Calculated properties

clean Ru(0001) surface, surface Ru atom (bonded to 9 Ru, and to Br of the adsorbate; level with the adsorbate-free surface's top heavy atom; one of 3 alike) beside reacted HBr (split into Br (on Ru) and H (on Ru)), coverage 0.99 per nm²
functional: r2SCAN on r2SCAN+rVV10 geometries
remark: other products may be lower
Bader charge of Ru (ground state): 0.04 e
Bader charge of Ru (with the core hole, counting its charge): -0.24 e

RuAl(110) (clean surface), surface Ru atom (bonded to 6 Al and 4 Ru, and to 2 C of the adsorbate; 0.1 Å above the adsorbate-free surface's top heavy atom; one of 2 alike) beside intact adsorbed benzotriazole, coverage 1.00 per nm²
functional: r2SCAN on r2SCAN+rVV10 geometries
Bader charge of Ru (ground state): -1.45 e
Bader charge of Ru (with the core hole, counting its charge): -1.36 e
range of the initial-state Ru 3d5/2 shifts over the like atoms (highest less lowest): 0.06 eV